Simulation summary

When neutral Va_{K} in Cr₂K₂O₈Sr in No. 166 (26 atoms/cell) is calculated with DFT (r2SCAN), the total spin magnetic moment of the cell is 0.994 Bohr magnetons and the largest atomic spin magnetic moment is 0.220 Bohr magnetons.
When neutral Va_{O} (site 4 of 4) in As₂CuMg₂O₈ in No. 2 (26 atoms/cell) is calculated with PBEsol+DMFT, the maximum dynamically screened moment of a d shell in the paramagnetic state is 0.857 Bohr magnetons and the instantaneous d-shell moment (maximum over sites) is 0.939 Bohr magnetons.